DFT results

* bare Rh(111), ordered monolayer of the carboxylic acid C13H10O2 (R-COOH → RCOO* + ½ H2, R = biphenyl-4-yl), 4.6 molecules per nm², 2 per cell: rev-vdW-DF2 number of adsorbate–surface bonds averaged over the molecules 2 per molecule, mean bond length between adsorbate O and surface Rh 2.08 Å
* uncoated rutile-phase TiO2(110), ordered monolayer of the phosphonic acid C7H9O3P (R-PO(OH)2 → RPO3H* + H*, R = benzyl, H* on a surface anion), grafting density 3.49 molecules/nm², 2 per simulation cell: rev-vdW-DF2 (remark: sensitive to the slab's thickness; protons moved, so the layer isn't quite the equation's product) number of adsorbate–surface bonds averaged over the molecules 1.5 per molecule, mean bond length between adsorbate O and surface Ti 2.08 Å